Simulation summary

PBEsol run on HfZrSi2O8 (space group #119), Ti_Si defect (site 1 of 2), 1 in 6 (remark: doubtful) finished: substitution energy = 0.22 eV
vdW-DF-cx run on Ga4Se3S (space group P3m1), Hg substituting for Ga (site 1 of 4), 1 in 16 (remark: doubtful: it includes the strain energy of another functional's geometry) finished: substitution energy = 1.42 eV